Calculated properties

monoclinic ordered Zr<sub>0.25</sub>Ti<sub>0.75</sub>O<sub>2</sub> [No. 6], uniaxial strain ε = -2% along [100]
functional: PET-OMat-S (machine-learned potential)
average volume per atom: 17.8 Å³ per atom

monoclinic ordered FeS<sub>0.5</sub>Se<sub>0.5</sub> [No. 11]
functional: PET-OMat-S (machine-learned potential)
max. Γ phonon freq. (computed cell): 437.6 cm⁻¹